Computed values

## Ag3Ba2Sn4Zn (No. 115)
LAK results
calculated band gap: 0.0 eV

## CaSb (No. 194), (0001) biaxial strain, ε∥ = +4.5%, ε⊥ = 0
DFT-HSE06 results
remark: doubtful
strain energy: 36.51 meV atom⁻¹

## ordered Mg0.5Cd0.5Se (No. 38), in the MgCdTe2 lattice
DSH results
calculated band gap: 2.5 eV

## B2Cr2Pd (No. 71)
vdW-DF-cx results
remark: not the ground state; doubtful
mean density of states in a window of roughly ±0.2 eV centred on EF: 0.660 states/eV per atom

## CoAgCu6 (Pmm2)
DFT-HSE06 results
E_form: 0.1 eV per atom

## SiH8 (I-4m2)
HSE06+D3 results
calculated Eg^dir: 8.722 eV

## Ni3CuAl6 (P3m1)
DFT-PBEsol results
atomic volume: 14 Å³/atom

## V4ZnAlC2 (P-6m2), +3% uniaxial strain along [1-100]
DFT-PBEsol results
mean density of states in a window of roughly ±0.2 eV centred on EF: 0.554 states/eV per atom
strain energy: 9.680 meV atom⁻¹
σ (uniaxial, tension positive): 8.820 GPa

## CaPtAl2 (Cmcm), on the lattice of BaPtAl2
PBEsol+U+SOC results
mean density of states in a window of roughly ±0.2 eV centred on EF: 0.518 states/eV per atom

## CdN6 (No. 14), in the ZnN6 lattice
r2SCAN+D3(BJ) results
calculated band gap: 3.1 eV

## CoFeNi6 (No. 123)
PET-OMat-S (machine-learned potential) results
remark: without LO-TO splitting
maximum zone-center phonon frequency (no LO-TO splitting): 276 cm-1

## AgBaNaSe2 (No. 67)
DFT-HSE06 results
Debye characteristic temperature from elastic data: 183.4 K

## ordered Hf0.5Ti0.5ZrO (No. 1), pressurized to 6 GPa
HSE03 results
mean density of states in a window of roughly ±0.4 eV centred on EF: 0.263 states/eV per atom

## AsC2Mn4Ni (No. 187), (11-20) biaxial strain, ε∥ = +1.6%, ε⊥ = 0
mBEEF results
mean density of states in a window of roughly ±0.2 eV centred on EF: 0.576 states/eV per atom
near-EF spin polarization: -41.82 %
largest local spin magnetic moment μ_spin: 2.718 Bohr magnetons

## BiPd2Te (No. 187)
MACE-MPA-0 (machine-learned potential) results
G_VRH: 22.78 GPa
VRH Young's modulus: 62.53 GPa
c11: 110.0 GPa
c12: 74.43 GPa
c13: 60.79 GPa
c33: 124.1 GPa

## In2S3 (No. 167), uniaxial strain ∥ [0001]: +0.75%
GLLB-SC results
hole eff. mass (directional harmonic avg.): 0.756 m₀